Calculated properties

compound, case, method, remark, "log10 of the equilibrium fractional coverage by the intact molecule, ignoring reactions (250 °C)"
amorphous HfO2 with 6.7 OH per nm², "trichloro(cyclopentadienyl)hafnium adsorbed on a full inhibitor layer of aniline (bound by aniline + OH* → C6H6N* + H2O; 4.2 per nm²), 1.19 nm² cell, gas at 10 Pa", transition-state theory on rev-vdW-DF2//r²SCAN+rVV10, not checked against measurements; one patch of a glass that a learned potential made; with estimated vibrations, -9.6
clean Cu(111), "HfCl4 adsorbed on a full inhibitor layer of diethyl disulfide (bound by Et2S2 → 2 C2H5S*; 2.7 per nm²), less one molecule per cell,, 1.48 nm² cell, gas at 10 Pa", transition-state theory on rev-vdW-DF2//r²SCAN+rVV10, "not checked against measurements; the inhibitors move aside, over an unknown barrier; the reference layer relaxed to a lower form; with estimated vibrations", 0.0
clean Ru(0001), "tris(acetylacetonato)rhodium adsorbed on a full inhibitor layer of (dimethylamino)trimethylsilane (bound by SiMe3(NMe2) → SiC5H14N* + ½ H2; 1.9 per nm²), less one molecule per cell,, 1.57 nm² cell, gas at 10 Pa", transition-state theory on optB88-vdW//r²SCAN+rVV10, not checked against measurements; with estimated vibrations, -1.2
a-SiO2 slab with 4.1 surface OH per nm², "bis(ethylcyclopentadienyl)ruthenium adsorbed on a full inhibitor layer of (dimethylamino)dimethyl(octyl)silane (bound by SiMe2(nOct)(NMe2) + H* → SiC10H23* + C2H7N; 2.8 per nm²), 1.45 nm² cell, gas at 10 Pa", transition-state theory on ωB97M-V//r²SCAN+rVV10, not checked against measurements; one patch of a glass that a learned potential made; the slab has a lower form; with estimated vibrations, -3.0
"hydroxylated monoclinic ZrO2(-111), with 4.5 bridging OH per nm², carrying the product of O-H* + Mo(NtBu)2(NMe2)2 → O-Mo(NtBu)2(NMe2)* + HNMe2", "H2 adsorbed, 1.33 nm² cell, gas at 10 Pa", transition-state theory on ωB97M-V//r²SCAN+rVV10, not checked against measurements, -7.6
bare TiN(100), "Mo(CO)6 adsorbed on a full inhibitor layer of pyridine (bound by pyridine → C5H4N* + ½ H2; 4.5 per nm²), 1.78 nm² cell, gas at 10 Pa", transition-state theory on rev-vdW-DF2//r²SCAN+rVV10, not checked against measurements; its electronic state is in doubt; with estimated vibrations, -9.8
Mo(110) + (2×1)-O(3-fold hollow) at θ = 1/2, "tetrakis(dimethylamido)hafnium adsorbed on a full inhibitor layer of aniline (bound by aniline → C6H6N* + ½ H2; 3.9 per nm²), less one molecule per cell,, 1.82 nm² cell, gas at 10 Pa", transition-state theory on r²SCAN+rVV10, not checked against measurements; with estimated vibrations, -7.2
clean W(110), "Mo(CO)6 adsorbed on a full inhibitor layer of (dimethylamino)dimethyl(octyl)silane (bound by SiMe2(nOct)(NMe2) → SiC11H26N* + CH3*; 1.3 per nm²), 1.48 nm² cell, gas at 10 Pa", transition-state theory on optB88-vdW//r²SCAN+rVV10, not checked against measurements; it binds more strongly between the inhibitors; with estimated vibrations, -5.3
"native oxide of molybdenum, modeled as amorphous MoO3 with 4.1 OH per nm²", "H2O adsorbed on a full inhibitor layer of 3-hexyne (bound by hexyne + H* → C6H11*; 2.7 per nm²), 1.46 nm² cell, gas at 10 Pa", transition-state theory on HSE06-D3(BJ)//r²SCAN+rVV10, r2SCAN+rVV10 missed its lab check on layers' densities and losses; one patch of a glass that a learned potential made, -5.7
a-Al2O3 slab with 7.2 surface OH per nm², "(cyclopentadienyl)indium adsorbed on a full inhibitor layer of (dimethylamino)trimethylsilane (bound by SiMe3(NMe2) + H* → SiC3H9* + C2H7N; 2.7 per nm²), 1.11 nm² cell, gas at 10 Pa", transition-state theory on r²SCAN+rVV10, not checked against measurements; one patch of a glass that a learned potential made; the slab has a lower form; with estimated vibrations, -7.3
hydroxylated wurtzite ZnO(0001) (5.6 bridging OH/nm²), "tricarbonyl(trimethylenemethane)ruthenium adsorbed on a full inhibitor layer of (dimethylamino)trimethylsilane (bound by SiMe3(NMe2) + H* → SiC3H9* + C2H7N; 2.8 per nm²), 1.44 nm² cell, gas at 10 Pa", transition-state theory on HSE06-D3(BJ)//r²SCAN+rVV10, not checked against measurements; the polar slab has an unscreened field; with estimated vibrations, -10.5
amorphous Si3N4 with 4.3×10¹⁴ cm⁻² NH2 and 4.3×10¹⁴ cm⁻² NH, "Mo(CO)6 adsorbed on a full inhibitor layer of octylphosphonic acid (bound by OctPO3H2 + NH2* → PC8H18O3* + NH3; 4.3 per nm²), less one molecule per cell,, 1.16 nm² cell, gas at 10 Pa", transition-state theory on HSE06-D3(BJ)//r²SCAN+rVV10, not checked against measurements; one patch of a glass that a learned potential made; the reference layer relaxed to a lower form; the slab has a lower form; with estimated vibrations, -8.3
"Si(100)-(2×1), with one NH2 and one H on each dimer, and every NH2 on the same side of the row", "tetrakis(dimethylamido)hafnium adsorbed on a full inhibitor layer of butanethiol (bound by BuSH + NH2* → C4H9S* + NH3; 3.4 per nm²), less one molecule per cell,, 1.18 nm² cell, gas at 10 Pa", transition-state theory on rev-vdW-DF2//r²SCAN+rVV10, not checked against measurements; with estimated vibrations, -8.8